DFT results

With the RPA on a second structure type (on r2SCAN's orbitals), we obtain for zinc blende GaN (space group F-43m) a RPA total energy of the NaCl-type polymorph relative to this structure of 464 meV/atom. With the RPA on a second structure type (on r2SCAN's orbitals), we obtain for 2H-GaP a RPA total energy of the NaCl-type polymorph relative to this structure of 484 meV/atom. Calculations on wurtzite GaAs (space group P63mc) with the RPA on a second structure type (on r2SCAN's orbitals) yield a RPA total energy of the NaCl-type polymorph relative to this structure of 392 meV/atom.